{"formula": "HfZrBr7Cl", "sg": "P1", "xc": "optB88-vdW", "formation enthalpy [eV atom⁻¹]": -1.84}
{"formula": "Pb12S10TeSe", "sg": "C2/m", "xc": "PET-MAD-S 1.6 (machine-learned potential)", "cell volume per atom [A^3/atom]": 27.7}